Simulation summary

AgReBr6 (R-3) | r2SCAN+rVV10 | calculated VBM-to-CBM gap of the insulating spin channel: 1.10 eV
SrCo2SbF8 (P-1, no. 2) | r2SCAN+U | calculated VBM-to-CBM gap of the insulating spin channel: 3.58 eV
Rb2MnU2S6 (C2/m, no. 12) | r2SCAN+rVV10 | calculated VBM-to-CBM gap of the insulating spin channel: 3.11 eV
Ag5Co3F12 (P-62m, no. 189) | r2SCAN+U | calculated VBM-to-CBM gap of the insulating spin channel: 2.00 eV
CuRuF5 (Imm2, no. 44) | r²SCAN | calculated VBM-to-CBM gap of the insulating spin channel: 0.98 eV
NaTl2Cu2F6 (C2/m) | r²SCAN | calculated VBM-to-CBM gap of the insulating spin channel: 3.17 eV
K2BaYF8 (I-4m2, no. 119) | r²SCAN | calculated VBM-to-CBM gap of the insulating spin channel: 7.76 eV
CuMg30VO32 (P4/mmm) | r2SCAN+U | calculated VBM-to-CBM gap of the insulating spin channel: 2.83 eV